Simulation summary

At the PBE0-D3(BJ)//ωB97X-D3(BJ) level, the reaction SiH2F(g) → SiHF(g) + H(g) (remark: not checked against measurements) shows a 0 K bond dissociation energy of 2.55 eV.